HSE06 predicts that In3GaAl2N6 (space group P3m1) ((0001) plane strained biaxially by -1.2%) (remark: without LO-TO splitting) has a top zone-centre optical mode of 824 cm⁻¹.
r2SCAN predicts that InAl2GaAs2Sb2 (space group Pm) (+0.75% biaxial strain in the (010) plane) has a V/N of 27.6 Å³/atom.